| formula | system | theory | remark | result |
|---|---|---|---|---|
| amorphous Si<sub>3</sub>N<sub>4</sub> with surface densities of 4.3 NH<sub>2</sub> and 4.3 NH per nm² | reaction [C2F3O2]* + Mo(CO)6 → [C2F3O2]Mo(CO)5* + CO at a full inhibitor layer of CF3COOH (bound by CF3COOH + NH2* → C2O2F3* + NH3; 3.4 per nm²), A = 1.16 nm², P = 10 Pa | transition-state theory on ωB97M-V//r²SCAN+rVV10 | not checked against measurements; its edge-sharing tetrahedra may be unusually reactive; one patch of a glass that a learned potential made; the slab has a lower form; with estimated vibrations | Arrhenius activation energy of the reaction from the adsorbed state (250 °C) 1.44 eV; log10 of the rate constant of the reaction from the adsorbed state in s⁻¹ (250 °C) -1.3; log10 of the reverse rate constant in s⁻¹ (250 °C) 9.6; log10 of the reaction probability per collision (250 °C) -12.1 |
| a-Al<sub>2</sub>O<sub>3</sub> with an OH site density of 7.2 sites/nm² | reaction O-H* + MoO2Br2 → O-MoO2Br* + HBr at a full inhibitor layer of acetic acid (bound by AcOH + OH* → C2H3O2* + H2O; 5.4 per nm²), A = 1.11 nm², P = 10 Pa | transition-state theory on ωB97M-V//r²SCAN+rVV10 | not checked against measurements; one patch of a glass that a learned potential made; the reference layer relaxed to a lower form; the slab has a lower form; with estimated vibrations | Arrhenius activation energy of the reaction from the adsorbed state (400 °C) 1.98 eV; log10 of the rate constant of the reaction from the adsorbed state in s⁻¹ (400 °C) -1.6; log10 of the reaction probability per collision (400 °C) -11.4 |
| a-SiO<sub>2</sub> with an OH site density of 4.1 sites/nm² | reaction O-H* + TiCl4 → O-TiCl3* + HCl at a full inhibitor layer of acetic acid (bound by AcOH + OH* → C2H3O2* + H2O; 3.4 per nm²), A = 1.45 nm², P = 10 Pa | transition-state theory on HSE06-D3(BJ)//r²SCAN+rVV10 | not checked against measurements; one patch of a glass that a learned potential made; the slab has a lower form; with estimated vibrations | Arrhenius activation energy of the reaction from the adsorbed state (250 °C) 1.51 eV; log10 of the rate constant of the reaction from the adsorbed state in s⁻¹ (250 °C) -1.5; log10 of the reverse rate constant in s⁻¹ (250 °C) 6.0; log10 of the reaction probability per collision (250 °C) -10.8 |
| clean (0001) facet of Ru | reaction HfCp(NMe2)3 → C11H22HfN3* + H* (by C-H scission; HfCp(NMe2)3 = (cyclopentadienyl)tris(dimethylamido)hafnium) at a full inhibitor layer of methanethiol (bound by MeSH → CH3S* + ½ H2; 6.3 per nm²), less one molecule per cell,, A = 1.57 nm², P = 10 Pa | transition-state theory on rev-vdW-DF2//r²SCAN+rVV10 | not checked against measurements; the inhibitors move aside, over an unknown barrier; with estimated vibrations | Arrhenius activation energy of the reaction from the adsorbed state (250 °C) 0.59 eV; log10 of the rate constant of the reaction from the adsorbed state in s⁻¹ (250 °C) 2.7; log10 of the reverse rate constant in s⁻¹ (250 °C) 8.8; log10 of the reaction probability per collision (250 °C) -11.7 |